Task: estimate the DFT-HSE06 result for an interfacial N dangling bond backed by three Ga, with F added, in SiO₂ on the polar faces of Al₀.₂₅Ga₀.₇₅N (1.1 Å inside Al₀.₂₅Ga₀.₇₅N from interface 2, SiO₂/Al₀.₂₅Ga₀.₇₅N on the (0001̄) N face) (remark: one site in one model; one charge is only metastable; a lower structure may be missing; the carrier is trapped on other atoms nearby; this method missed its lab check).
Answer: thermodynamic charge-state transition energy (+2/+1) from the valence band top of Al₀.₂₅Ga₀.₇₅N -0.12 eV